Ti(OiPr)4 adsorbed on fluorinated α-Al2O3(0001), with 15.3 bridging F per nm², adsorbed without dissociation, 0.73/nm² | r2SCAN+rVV10 | shortest nonbonded distance from adsorbate Ti to surface F 3.59 Å | largest change in Ti-O bond length on adsorption 0.012 Å